First-principles data

Task: estimate the GW (G0W0 from PBE) result for ClCs (No. 194).
Answer: calculated smallest direct gap 7.238 eV
Measurements on ClCs (Pm-3m) find a band gap of 8.2 eV.

Task: estimate the PET-OMat-S (machine-learned potential) result for β-NOTa (No. 14) ((010) in-plane biaxial strain of -0.8%).
Answer: E_strained − E_unstrained 1.944 meV per atom and half-trace of the in-plane stress tensor (compression negative) -3.558 GPa

Q: What does DFT-PBE give for hcp Re (No. 194) (uniaxial strain ε = +1.6% along [1-100]) (remark: doubtful)?
A: The softest optical mode frequency at q = 0 (negative if unstable) is 89.71 cm^-1.

Task: estimate the DFT-PBEsol result for SmCo2Ge2 (I4/mmm) (-1.6% biaxial strain in the (001) plane).
Answer: perpendicular strain ε⊥ along the (001) normal 1.710 %

Q: What does SevenNet-0 (machine-learned potential) give for ZnHgSeTe (Pmm2) (+0.5% biaxial strain in the (100) plane)?
A: The E_strained − E_unstrained is 0.298 meV per atom and the half-trace of the in-plane stress tensor (compression negative) is 0.319 GPa.

Task: estimate the MACE-MPA-0 (machine-learned potential) result for 2H-CuGaO₂ (No. 194).
Answer: single-crystal elastic constant C44 26.58 GPa, Hill-averaged Poisson ratio 0.329, polycrystalline longitudinal sound velocity 5.763 km s⁻¹, speed of sound (shear waves, polycrystal) 2.912 km s⁻¹ and θD from elastic constants 430.9 K

Q: What does DFT-PBE give for HfMoN₂ (No. 187)?
A: The electronic density of states near the Fermi level (within about 0.2 eV) is 0.278 states/eV per atom and the average band velocity magnitude at EF is 2.327 10⁵ m/s.

Task: estimate the DFT-r2SCAN result for HfNb₅Si₆Ti₄ (No. 38) (lattice parameters set to HfZr₅Ti₄Si₆ values).
Answer: electronic density of states near the Fermi level (within about 0.4 eV) 0.840 states/eV per atom

Task: estimate the PBE+D3(BJ) result for Br₃Cl₃Ti₂ (No. 6).
Answer: volume 26.0 Å3/atom

Q: What does WC give for Al4PAs2Sb (Pm)?
A: The calculated energy gap is 0.89 eV.

Q: What does DFT-PBEsol give for CuNb (No. 166)?
A: The density is 8.762 g/cc, the mean nearest-neighbour distance is 2.720 angstrom, the lattice parameter a is 2.720 angstrom, the lattice parameter c is 13.88 angstrom and the average nearest-neighbor distance at the 12-coordinate Nb site is 2.758 angstrom.

Q: What does DFT-r2SCAN give for A15 IrMo₃ ((110) in-plane biaxial strain of -1.5%)?
A: The volume is 15.2 Å3/atom.